DFT results

Na₃MgAs in P4/nmm, tetragonal, spin-orbit: if heavy / r²SCAN / phonon-limited resistivity at 300 K along the most conductive direction (r2SCAN, with any spin-orbit correction): 9.15 μΩ cm / resistivity along the most resistive direction divided by that along the least resistive (r²SCAN, any spin-orbit correction included): 15.94 / r2SCAN Ziman electron-phonon resistivity at 77 K, SOC-corrected where applicable: 2.63 μΩ cm / relative increase in electron-phonon resistivity with temperature at 300 K in r²SCAN (spin-orbit correction included, if any): 0.348 % per K / Drude relaxation time at 300 K (r2SCAN, with any spin-orbit correction): 36.8 fs / ħω_p (r²SCAN): 3.16 eV
CaGaC₃ in R3̄m, rhombohedral, spin-orbit: if heavy / r²SCAN / phonon-limited resistivity at 300 K along the most conductive direction (r2SCAN, with any spin-orbit correction): 8.15 μΩ cm / resistivity along the most resistive direction divided by that along the least resistive (r²SCAN, any spin-orbit correction included): 11.59 / r2SCAN Ziman electron-phonon resistivity at 77 K, SOC-corrected where applicable: 1.52 μΩ cm / relative increase in electron-phonon resistivity with temperature at 300 K in r²SCAN (spin-orbit correction included, if any): 0.448 % per K / Drude relaxation time at 300 K (r2SCAN, with any spin-orbit correction): 27.6 fs / plasma frequency ω_p (r²SCAN, with any spin-orbit correction): 3.89 eV
MgZr2H6 in P-3m1, spin-orbit: if heavy / r²SCAN / phonon-limited resistivity at 300 K along the most conductive direction (r2SCAN, with any spin-orbit correction): 16.78 μΩ cm / resistivity along the most resistive direction divided by that along the least resistive (r²SCAN, any spin-orbit correction included): 827.16 / r2SCAN Ziman electron-phonon resistivity at 77 K, SOC-corrected where applicable: 3.74 μΩ cm / relative increase in electron-phonon resistivity with temperature at 300 K in r²SCAN (spin-orbit correction included, if any): 0.396 % per K / Drude relaxation time at 300 K (r2SCAN, with any spin-orbit correction): 23.4 fs / plasma frequency ω_p (r²SCAN, with any spin-orbit correction): 2.88 eV
Mg₃B₅C in R32, rhombohedral / r²SCAN / phonon-limited resistivity at 300 K along the most conductive direction (r2SCAN, with any spin-orbit correction): 3.61 μΩ cm
Sc₅As₄S in Immm, orthorhombic / r²SCAN / phonon-limited resistivity at 300 K along the most conductive direction (r2SCAN, with any spin-orbit correction): 17.51 μΩ cm
Mg₆In₂N in P4/mmm, tetragonal / r²SCAN / phonon-limited resistivity at 300 K along the most conductive direction (r2SCAN, with any spin-orbit correction): 11.61 μΩ cm
Pd₄S in P4̄2₁c, tetragonal, spin-orbit: if heavy / r²SCAN / phonon-limited resistivity at 300 K along the most conductive direction (r2SCAN, with any spin-orbit correction): 50.20 μΩ cm / resistivity along the most resistive direction divided by that along the least resistive (r²SCAN, any spin-orbit correction included): 2.08 / phonon contribution to the electrical resistivity at 77 K (Ziman formula): 10.75 μΩ cm / relative increase in electron-phonon resistivity with temperature at 300 K in r²SCAN (spin-orbit correction included, if any): 0.357 % per K / Drude relaxation time at 300 K (r2SCAN, with any spin-orbit correction): 11.3 fs / plasma frequency ω_p (r²SCAN, with any spin-orbit correction): 2.67 eV
Nb₃Si₂ in P4/mbm, tetragonal / r²SCAN / phonon-limited resistivity at 300 K along the most conductive direction (r2SCAN, with any spin-orbit correction): 36.54 μΩ cm